Simulation summary

r2SCAN+rVV10 shifted to the HSE06 gap predicts that C12H16Cl2N2Si [P-1] has a direct absorption onset at α = 1 μm⁻¹ of 4.56 eV, a calculated absorption onset energy minus bandgap of 0.04 eV, a direct absorption onset at α = 10 μm⁻¹ of 4.63 eV, an α at 589 nm (direct transitions only) of 0.00 per μm and an ideal solar cell efficiency η (thickness L = 0.5 μm, direct absorption) of 0.0 %. r2SCAN+rVV10 shifted to the HSE06 gap gives C6H18B3Cl6N3Si3 [R3c] a direct absorption onset at α = 1 μm⁻¹ of 6.76 eV, a calculated absorption onset energy minus bandgap of 0.04 eV, a direct absorption onset at α = 10 μm⁻¹ of 6.81 eV, an α at 589 nm (direct transitions only) of 0.00 per μm and an ideal solar cell efficiency η (thickness L = 0.5 μm, direct absorption) of 0.0 %. r2SCAN shifted to the HSE06 gap predicts that Cs3Tl(SeO3)2 [P-3m1] has a direct absorption onset at α = 1 μm⁻¹ of 4.04 eV, a calculated absorption onset energy minus bandgap of 0.02 eV, a direct absorption onset at α = 10 μm⁻¹ of 4.65 eV, an α at 589 nm (direct transitions only) of 0.00 per μm and an ideal solar cell efficiency η (thickness L = 0.5 μm, direct absorption) of 0.0 %. r2SCAN+rVV10 shifted to the HSE06 gap gives TlCaYCl6 [P-31c] a direct absorption onset at α = 1 μm⁻¹ of 5.58 eV, a calculated absorption onset energy minus bandgap of 0.26 eV, a direct absorption onset at α = 10 μm⁻¹ of 5.74 eV, an α at 589 nm (direct transitions only) of 0.00 per μm and an ideal solar cell efficiency η (thickness L = 0.5 μm, direct absorption) of 0.0 %.